## ordered Hg0.2Zn0.8Te(100) surface (I-4m2), slab thickness = 6.5 Å
WC results
remark: doubtful: it includes the strain energy of another functional's geometry
γ_surf: 0.4 J/m^2

## V2Rh3 (Immm), (110) surface, 8.6 Å film
r²SCAN+SOC results
γ_surf: 2.3 J/m^2

## Sr2ZnWO6(100) surface (I4/m), slab thickness = 11.1 Å
PET-OMat-S+D3(BJ) (machine-learned potential) results
γ_surf: 1.4 J/m^2

## ordered IrIn0.5Ga0.5(110) surface (P4/mmm), slab thickness = 8.4 Å
MACE-MPA-0 (machine-learned potential) results
γ_surf: 1.4 J/m^2